Computed values

Calculations on orthorhombic calcium titanate [Pnma, #62] (+1% uniaxial strain along [001], other dimensions held) with DFT (PBEsol) yield an elastic strain energy of 0.961 meV per atom and a uniaxial stress (tension positive) of 3.101 GPa.

Calculations on orthorhombic ordered GaP₀.₂₅As₀.₇₅ [Amm2, #38] (+1.5% biaxial strain in the (001) plane) with GFN1-xTB (tight binding) yield an elastic strain energy of 2.771 meV per atom and a ⟨σ∥⟩ (tension positive) of 1.242 GPa.

With PET-OMat-S (machine-learned potential), we obtain for monoclinic Cu₂PbO₂ [C2/c, #15] (-2.25% biaxial strain in the (001) plane) an elastic strain energy of 3.545 meV per atom and a ⟨σ∥⟩ (tension positive) of -1.527 GPa.

Calculations on cubic BN (boron nitride) [F4̄3m, #216] (+1% biaxial strain in the (001) plane) with DFT (PBE) yield an elastic strain energy of 3.028 meV per atom and a ⟨σ∥⟩ (tension positive) of 8.448 GPa.